r2SCAN+rVV10 gives Sn5TeS4 (C2/m, no. 12) an elastic constant (C11) of 77.9 GPa, an elastic constant (C12) of 46.8 GPa, an elastic constant (C13) of 29.4 GPa, an elastic constant (C22) of 94.4 GPa, an elastic constant (C23) of 23.0 GPa and an elastic constant (C33) of 80.3 GPa.
r2SCAN+rVV10 gives Tl2InI3 (Immm, no. 71) a nearest neighbours (In–I) of 3.45 Å and a nearest neighbours (Tl–I) of 3.47 Å.